Computed values

W on the Mo site (WMo) (site 1 of 2) in Mo2TaZrS8 (space group Pmm2) (1 in 4) was studied in rVV10, where its substitution energy E_sub equals 0.2 eV.
Br on the S site (BrS) (next to 3 Hf and 3 Zr) in Zr3HfC2S2 (space group P3m1) (1 in 8) was studied in BEEF-vdW, where its substitution energy E_sub equals 2.3 eV.
Within DFT-HSE06, B on the C site (BC) (site 1 of 2) in Ti5C3P2 (space group R-3m) (1 in 12) is found to have a substitution energy E_sub of 0.9 eV.
Cl on the Se site (ClSe) in La2CaSe4 (space group I-42d) (1 in 16) was studied in DFT-r2SCAN, where its substitution energy E_sub equals 0.3 eV.
Ca on the Zr site (CaZr) (12-fold site) in Zr5Te4 (space group I4/m) (1 in 15) was studied in DFT-PBEsol, where its substitution energy E_sub equals 1.3 eV.
Within OFR2, Nb on the Zr site (NbZr) (4-fold site) in AlNi4Zr5 (space group P4/m) (1 in 15) (remark: doubtful: it includes the strain energy of another functional's geometry) is found to have a substitution energy E_sub of 0.7 eV.
Mn on the Os site (MnOs) in OsHCl6 (space group C2/m) (1 in 4) was studied in MACE-MPA-0 (machine-learned potential) (remark: doubtful: it includes the strain energy of another functional's geometry), where its substitution energy E_sub equals -1.2 eV.
W on the Ta site (WTa) in a sheet of Ta2PtSe6 (1 in 6) was studied in r2SCAN+SOC (remark: doubtful: it includes the strain energy of another functional's geometry), where its substitution energy E_sub equals 1.9 eV.
Cd on the Ga site (CdGa) (4-fold site) in Al4Ga3ZnSr2 (space group P-4m2) (1 in 12) was studied in DFT-PBEsol, where its substitution energy E_sub equals 0.4 eV.
Within DFT-PBEsol, Co substituting for Nb in Nb3S4 (space group P63/m) (1 in 12) is found to have a substitution energy E_sub of 2.3 eV.
Nb substituting for Ta (site 1 of 4) in Ti3Ta4SiC4 (space group P3m1) (1 in 16) was studied in r2SCAN+SOC (remark: doubtful: it includes the strain energy of another functional's geometry), where its substitution energy E_sub equals 0.1 eV.
Within DFT (LDA), In on the Ag site (InAg) (14-fold site) in Ag3ScCa2 (space group P4/mmm) (1 in 12) (remark: doubtful: it includes the strain energy of another functional's geometry) is found to have a substitution energy E_sub of -0.3 eV.